DFT results

We ran r2SCAN+U+rVV10 on the (011) facet of C<sub>8</sub>H<sub>16</sub>Mn<sub>3</sub>N<sub>6</sub>O<sub>16</sub> in P-1 (outermost layer H, subsurface H, OH, OH, OH, ONH, CO and C<sub>3</sub>H) and found that its magnetic moment within the atomic spheres of the uppermost Mn atoms is 4.23 μ_B.
When the (101) facet of WCuBa<sub>2</sub>O<sub>6</sub> in I4/mmm (outermost layer a half layer of Cu, subsurface BaO<sub>2</sub>) is calculated with r2SCAN meta-GGA, the magnetic moment within the atomic spheres of the uppermost Cu atoms is 0.54 μ_B.
When the (001) facet of MgLaGe in P4/nmm (outermost layer La, subsurface Ge) is calculated with r2SCAN meta-GGA, the magnetic moment within the atomic spheres of the uppermost La atoms is 0.26 μ_B.
We ran r2SCAN meta-GGA on the (001) facet of RuAlO<sub>4</sub> in P2<sub>1</sub>/c (outermost layer 2 O, subsurface AlRu) and found that its magnetic moment within the atomic spheres of the uppermost Ru atoms is 1.23 μ_B.
When the (001) facet of orthorhombic TiGd<sub>2</sub>O<sub>5</sub> (outermost layer O, subsurface Gd) is calculated with r2SCAN meta-GGA, the magnetic moment within the atomic spheres of the uppermost Gd atoms is 6.78 μ_B.
When the (0001) facet of α-MnAs in P6<sub>3</sub>/mmc (outermost layer a half layer of As, subsurface Mn) is calculated with r2SCAN meta-GGA, the magnetic moment within the atomic spheres of the uppermost Mn atoms is 3.85 μ_B.
We ran r2SCAN+U on the (100) facet of WVO<sub>4</sub> in I4<sub>1</sub>md (outermost layer O, subsurface VWO<sub>2</sub>) and found that its magnetic moment within the atomic spheres of the uppermost V atoms is 1.52 μ_B.
When the (111) surface of UReC2 in Pnma (ending in C (out of UC) over U, Re, C, Re, U (out of UC) and 4 C) is calculated with r2SCAN meta-GGA, the magnetic moment within the atomic spheres of the uppermost U atoms is 1.25 μ_B.
When the (11-20) surface of Ba4IrO6 in R-3c (ending in 2 Ba over 2 O) is calculated with r2SCAN meta-GGA, the magnetic moment within the atomic spheres of the uppermost Ir atoms is 0.44 μ_B.
We ran r2SCAN+U on the (010) facet of CrCaSrF<sub>7</sub> in Pnma (outermost layer F, subsurface F and SrCaCrF<sub>3</sub>) and found that its magnetic moment within the atomic spheres of the uppermost Cr atoms is 2.38 μ_B.
We ran r2SCAN meta-GGA on the (10-10) facet of AlFe<sub>2</sub> in P-3m1 (outermost layer a half layer of Al, subsurface Fe) and found that its magnetic moment within the atomic spheres of the uppermost Fe atoms is 2.88 μ_B.
When the (110) surface of FeCo3Al2 in P4/mmm (ending in FeCo3Al2 over FeCo3Al2) is calculated with r2SCAN meta-GGA, the magnetic moment within the atomic spheres of the uppermost Fe atoms is 3.09 μ_B and the magnetic moment within the atomic spheres of the uppermost Co atoms is 1.52 μ_B.
When the (111) surface of Y2ScCrS6 in P21/c (ending in S over 3 S) is calculated with r2SCAN meta-GGA, the magnetic moment within the atomic spheres of the uppermost Cr atoms is 2.64 μ_B.
We ran r2SCAN meta-GGA on the (001) facet of NiCrCaAs<sub>2</sub> in I-4m2 (outermost layer a half layer of Ca, subsurface As) and found that its magnetic moment within the atomic spheres of the uppermost Ni atoms is 0.57 μ_B and its magnetic moment within the atomic spheres of the uppermost Cr atoms is 2.63 μ_B.
We ran r2SCAN meta-GGA on the (010) facet of Sr<sub>6</sub>FeC<sub>2</sub>N<sub>7</sub> in P2<sub>1</sub>2<sub>1</sub>2 (outermost layer a half layer of N, subsurface C, N, Sr, Sr, SrN, FeN, SrN, Sr, Sr, N, C, 2 N and C) and found that its magnetic moment within the atomic spheres of the uppermost Fe atoms is 2.43 μ_B.
We ran r2SCAN meta-GGA on the (100) surface of PuIr2Si2 in P4/nmm (ending in PuIr2Si2 over PuIr2Si2) and found that its magnetic moment within the atomic spheres of the uppermost Pu atoms is 4.96 μ_B.
When the (100) surface of Co2Mn3O8 in Pmn21 (ending in O over O (out of MnO), Mn (out of MnO) and Co2MnO4) is calculated with r2SCAN+U, the magnetic moment within the atomic spheres of the uppermost Mn atoms is 3.09 μ_B and the magnetic moment within the atomic spheres of the uppermost Co atoms is 2.74 μ_B.
When the (11-20) facet of IrSr<sub>4</sub>O<sub>6</sub> in R-3c (outermost layer 2 Sr, subsurface 2 O) is calculated with r2SCAN meta-GGA, the magnetic moment within the atomic spheres of the uppermost Ir atoms is 0.46 μ_B.
We ran r2SCAN meta-GGA on the (100) facet of InAu<sub>2</sub>U in Fm-3m (outermost layer a half layer of Au, subsurface UIn) and found that its magnetic moment within the atomic spheres of the uppermost U atoms is 2.59 μ_B.
We ran r2SCAN meta-GGA on the (100) facet of CuAs<sub>2</sub>O<sub>6</sub> in C2/c (outermost layer O, subsurface O, As and O) and found that its magnetic moment within the atomic spheres of the uppermost Cu atoms is 0.68 μ_B.
We ran r2SCAN+U on the (01-15) facet of CoBa<sub>2</sub>B<sub>6</sub>O<sub>12</sub> in R-3 (outermost layer O, subsurface O and O) and found that its magnetic moment within the atomic spheres of the uppermost Co atoms is 2.55 μ_B.
When the (100) facet of MoCu<sub>2</sub>O<sub>5</sub> in C2/m (outermost layer 2 O, subsurface Cu) is calculated with r2SCAN meta-GGA, the magnetic moment within the atomic spheres of the uppermost Cu atoms is 0.58 μ_B.
When the (10-1) facet of MnTe<sub>2</sub>S<sub>6</sub> in C2/m (outermost layer a half layer of S, subsurface a half layer of Te, a half layer of S, a half layer of Mn, a half layer of S, a half layer of Te, a half layer of S and S) is calculated with r2SCAN+rVV10, the magnetic moment within the atomic spheres of the uppermost Mn atoms is 2.89 μ_B.
We ran r2SCAN meta-GGA on the (110) surface of Ba2RhO4 in I4/mmm (ending in half a plane of O over Ba2RhO2) and found that its magnetic moment within the atomic spheres of the uppermost Rh atoms is 1.20 μ_B.
We ran r2SCAN+U on the (10-11) facet of CoZnF<sub>6</sub> in R-3 (outermost layer a half layer of Zn, subsurface F) and found that its magnetic moment within the atomic spheres of the uppermost Co atoms is 0.79 μ_B.
We ran r2SCAN meta-GGA on the (111) surface of ZnMn2S4 in Fd-3m (ending in half a plane of Mn over Zn) and found that its magnetic moment within the atomic spheres of the uppermost Mn atoms is 4.10 μ_B.
We ran r2SCAN+U on the (010) facet of FeZnAg<sub>2</sub>F<sub>7</sub> in Imma (outermost layer a half layer of F, subsurface a half layer of AgZn, a half layer of F and 2 F) and found that its magnetic moment within the atomic spheres of the uppermost Fe atoms is 4.04 μ_B.
When the (100) facet of BaCuO<sub>4</sub> in P-1 (outermost layer O, subsurface O and O) is calculated with r2SCAN meta-GGA, the magnetic moment within the atomic spheres of the uppermost O atoms is 0.32 μ_B.
When the (100) surface of SrCoZn2Ga in P4/mmm (ending in half a plane of SrZn over CoZnGa) is calculated with r2SCAN meta-GGA, the magnetic moment within the atomic spheres of the uppermost Co atoms is 1.00 μ_B.
We ran r2SCAN meta-GGA on the (103) facet of Cu<sub>3</sub>Sr<sub>2</sub>O<sub>4</sub>Br<sub>2</sub> in I4/mmm (outermost layer a half layer of Cu, subsurface O<sub>2</sub>Br) and found that its magnetic moment within the atomic spheres of the uppermost Cu atoms is 0.06 μ_B.
We ran r2SCAN meta-GGA on the (101) facet of AlAuV in P4/nmm (outermost layer Al, subsurface V) and found that its magnetic moment within the atomic spheres of the uppermost V atoms is 2.01 μ_B.
We ran r2SCAN meta-GGA on the (310) facet of TiHf<sub>4</sub>N<sub>5</sub> in I4/m (outermost layer TiHf4N5, subsurface TiHf4N5) and found that its magnetic moment within the atomic spheres of the uppermost Ti atoms is 0.00 μ_B.